formula; functional; areal energy density of the interface [J/m²]
Au contact on Si(110); r2SCAN; 0.479
Tb contact on InAs(001); r2SCAN; -2.96
Y3Si5 contact on AlGaAs2(110); r2SCAN; 0.0985
La contact on CdS(000-1); r2SCAN; -4.25
Y3Ge5 contact on Ga2AsP(001); r2SCAN; -0.243
HfSi2 contact on GaSb(001); r2SCAN; 0.744
La contact on InP(001); r2SCAN; -3.93
YSi contact on AlP(001); r2SCAN; 0.0540
Lu3Si5 contact on Si(110); r2SCAN; 0.787
CoSi2 contact on Cd2SeTe(110); r2SCAN; 1.53
V3Ge contact on SiGe(001); r2SCAN; 0.984
Nb contact on Cd2SeTe(001); r2SCAN; 0.194
Sc3Si5 contact on CdZnTe2(001); r2SCAN; -0.139
Ag contact on Ga2AsP(001); r2SCAN; 0.950
NiAl contact on GaSb(001); r2SCAN; 1.39
Y contact on CdZnTe2(110); r2SCAN; -1.81
Pd2Si on ZnTe(001); r2SCAN; 0.953
Pd on AlGaAs2(110); r2SCAN; -2.10
CoSi2 contact on AlP(001); r2SCAN; 1.32
RhSi contact on BeTe(110); r2SCAN; 1.51
Pd2Ge contact on Ge(111); r2SCAN; 0.756
WSi2 on Ge(110); r2SCAN; 1.81
PtSi on GaAs(110); r2SCAN; 0.818
Mo contact on BeTe(110); r2SCAN; 1.68
NbSi2 contact on BAs(001); r2SCAN; 1.40
Ho contact on In2AsP(001); r2SCAN; -3.27
NiSi2 contact on Ga2AsSb(001); r2SCAN; 0.997
IrGe contact on Si(001); r2SCAN; -0.134
In contact on Ga2AsP(001); r2SCAN; 0.362
PtSi on CdTe(001); r2SCAN; 0.849
IrSi on CdS(10-10); r2SCAN; 1.67
Sb on Ga2AsP(110); r2SCAN; 0.616